Calculated properties

* β-ZrF4(100) with one added ZrF4 unit, reaction Zr(CF3COO)* + F* + CF3COOH(g) → Zr(CF3COO)2* + HF(g) at the added Zr atom (originally bonded to 6 F), 1.54 nm² cell: rev-vdW-DF2//r²SCAN+rVV10 (remark: not checked against measurements) reaction energy of the ligand uptake step -0.31 eV
* (110) CuCl surface, reaction Cu* + Cl* + CH3OH(g) → Cu(OCH3)* + HCl(g) at a top Cu atom (originally bonded to 3 Cl), A = 1.60 nm² per surface cell: r²SCAN+rVV10 (remark: not checked against measurements; the whole slab distorted, so it may not be the real surface) reaction energy of the ligand uptake step 0.92 eV
* fluorinated monoclinic HfO₂(-111) surface at a F coverage of 18.3 nm⁻², reaction Hf(N2H4)* + N2H4(g) → Hf(N2H4)2* at a top Hf atom (originally bonded to 6 F; already out on the surface, 6.3 Å from its lattice site), with surface reconstruction, 1.31 nm² surface cell: HSE06-D3(BJ)//r²SCAN+rVV10 (remark: not checked against measurements; the surface has many rebuilt forms, and lower ones may exist; the surface is metastable, as it has a lower form) reaction energy of the ligand uptake step -1.79 eV
* (10-14) CoCl₂ surface, reaction Co(dmae)* + Cl* + Hdmae(g) → Co(dmae)2* + HCl(g) (dmae = 2-dimethylaminoethoxide) at a top Co atom (originally bonded to 5 Cl), A = 1.49 nm² per surface cell: ωB97M-V//r²SCAN+rVV10 (remark: not checked against measurements) reaction energy of the ligand uptake step -0.36 eV
* SnF4(001), reaction Sn* + DME(g) → Sn(DME)* (DME = 1,2-dimethoxyethane) at a top Sn atom (originally bonded to 6 F), 1.65 nm² cell: rev-vdW-DF2//r²SCAN+rVV10 (remark: not checked against measurements) reaction energy of the ligand uptake step -1.31 eV
* clean Y₂O₃(111) slab with the bixbyite structure, reaction Y(CF3COO)2* + CF3COOH(g) → Y(CF3COO)3* + H* (on O) at a top Y atom (originally bonded to 5 O), A = 1.94 nm² per surface cell: rev-vdW-DF2//r²SCAN+rVV10 (remark: not checked against measurements; a state may be metastable) reaction energy of the ligand uptake step -1.98 eV
* (10-14) MnCl₂ surface, reaction Mn(CH3COO)* + Cl* + CH3COOH(g) → Mn(CH3COO)2* + HCl(g) at a top Mn atom (originally bonded to 5 Cl), A = 1.58 nm² per surface cell: r²SCAN+rVV10 (remark: not checked against measurements) reaction energy of the ligand uptake step 0.14 eV
* (110) NiF₂ surface, reaction Ni* + F* + HBr(g) → NiBr* + HF(g) at a top Ni atom (originally bonded to 5 F), A = 1.20 nm² per surface cell: HSE06-D3(BJ)//r²SCAN+rVV10 (remark: not checked against measurements; a state may be metastable) reaction energy of the ligand uptake step -0.03 eV
* fivefold site of GaF₃(01-12), reaction Ga(N2H4)* + N2H4(g) → Ga(N2H4)2* at a top Ga atom (originally bonded to 5 F), A = 2.01 nm² per surface cell: HSE06-D3(BJ)//r²SCAN+rVV10 (remark: not checked against measurements; a state may be metastable) reaction energy of the ligand uptake step -1.30 eV
* fluorinated α-phase Al₂O₃(0001) with 10.2 F per square nanometre, reaction Al(OiPr)* + F* + iPrOH(g) → Al(OiPr)2* + HF(g) at a top Al atom (originally bonded to 3 F and 3 O), with surface reconstruction, 1.37 nm² surface cell: HSE06-D3(BJ)//r²SCAN+rVV10 (remark: not checked against measurements; the surface has many rebuilt forms, and lower ones may exist) reaction energy of the ligand uptake step -0.54 eV
* surface-fluorinated rutile-type SnO₂(110) with an areal F density of 9.3 nm⁻², reaction Sn(OCH3)* + F* + CH3OH(g) → Sn(OCH3)2* + HF(g) at a top Sn atom (originally bonded to 5 O and 1 F), A = 1.29 nm² per surface cell: r²SCAN+rVV10 (remark: not checked against measurements; a state may be metastable; sensitive to the slab's thickness) reaction energy of the ligand uptake step 1.69 eV
* fluorinated anatase TiO₂(101) (10.3 F nm⁻²), reaction Ti(HCOO)2* + F* + HCOOH(g) → Ti(HCOO)3* + HF(g) at a top Ti atom (originally bonded to 4 O and 2 F), A = 1.16 nm² per surface cell: r²SCAN+rVV10 (remark: not checked against measurements) reaction energy of the ligand uptake step 0.43 eV